First-principles data

Formula; System; Functional; Atomic p spin population ρp (PAW sphere) [electrons]
m-HfO2; zirconium on the hafnium site neighboring interstitial copper, charge +2, spin 1/2, about C1 symmetry, nucleus: O with 1 Cu at 1.90 Å and 3 Hf at 2.14 to 2.20 Å, 1.9 Å from the atom with the most spin, the lower in isotropic coupling's size of 2 such; hybrid DFT (HSE06); 0.077